{"formula": "La₃YO₆", "sg": "Pm", "xc": "r²SCAN, averaged at 300 K", "average hole effective mass [m_e]": 2.76}
{"formula": "Tl₂CdSnTe₄", "sg": "I-42m", "xc": "r²SCAN+rVV10, averaged at 300 K", "average hole effective mass [m_e]": 0.41}